1. ordered Mg0.5Zn0.5O(11-20) surface in R3m, 6.4 Å thick film: r2SCAN (remark: doubtful: it includes the strain energy of another functional's geometry) E_surf 1.38 J m⁻²